First-principles data

CoCu3Al5 in C2, Pb substituting for Al (next to 4 Cu), 1 in 20 / DFT-r2SCAN / density of states within about 0.4 eV of the Fermi level 0.375 states/eV per atom / spin polarisation near the Fermi level -18.23 % / largest spin moment on one atom 1.766 μB
Nb2Mn3Rh in P63/mmc, neutral Mn vacancy, 36-atom cell / r²SCAN+rVV10 / density of states within about 0.4 eV of the Fermi level 1.049 states/eV per atom
tetragonal Fe5Ga2Si in I4/mmm, no. 139 / PBEsol+SOC / density of states within about 0.4 eV of the Fermi level 0.853 states/eV per atom / largest spin moment on one atom 2.123 μB / largest orbital moment on one atom, in size 0.045 μB
Sc4AsPSb2 in P4/mmm / DFT-r2SCAN / density of states within about 0.4 eV of the Fermi level 0.133 states/eV per atom / energy of mixing from Sc2AsSb and Sc2PSb in the P4/mmm structure 1.807 meV/atom
tetragonal Rh3CoAl4 in P4/mmm, no. 123 / DFT-HSE06 / density of states within about 0.4 eV of the Fermi level 0.184 states/eV per atom / spin polarisation near the Fermi level 38.64 % / largest spin moment on one atom 1.324 μB
monoclinic Sn5Ge7 in Cm, no. 8, Sn-site Tl (site 2 of 5), sublattice concentration 1/10 / DFT (LDA) / density of states within about 0.4 eV of the Fermi level 0.158 states/eV per atom
1T-silicon ditelluride, Si-site Re, 11.1% Re-doped / DFT-HSE06 / density of states within about 0.4 eV of the Fermi level 0.349 states/eV per atom
Ba2CuZn in P63/mmc / DFT-r2SCAN / density of states within about 0.4 eV of the Fermi level 0.825 states/eV per atom
tetragonal HfNbNi2Si4 in P4mm, no. 99 / DFT-HSE06 / density of states within about 0.4 eV of the Fermi level 0.231 states/eV per atom / spin polarisation near the Fermi level 6.27 %
tetragonal TiIrAl5 in P4/mmm, no. 123, neutral Al vacancy defect (12-fold site), supercell size: 28 atoms / DFT (LDA) / density of states within about 0.4 eV of the Fermi level 0.423 states/eV per atom
triclinic CaCu4Al7Pb in P1, no. 1, intermediate defect pair / DFT-PBEsol / density of states within about 0.4 eV of the Fermi level 0.285 states/eV per atom / interaction energy of the pair (negative for attraction) -0.243 eV
triclinic Ta3Mo in P-1, no. 2, neutral Mo vacancy defect, supercell size: 32 atoms / r²SCAN+SOC / density of states within about 0.4 eV of the Fermi level 1.041 states/eV per atom